Calculated properties

## Ra2CuPoO6 (Fm-3m), Br substituting for Po, 1 in 4
r²SCAN results
unit-cell edge length a: 8.338 Å
average distance from the impurity site to the 6 nearest atoms: 1.825 Å
relative change in volume per atom: -1.406 %

## Cd1 Cs1 F5 K1 Rb1 (Imm2, #44)
r²SCAN results
formation energy from the elements: -2.8 eV/atom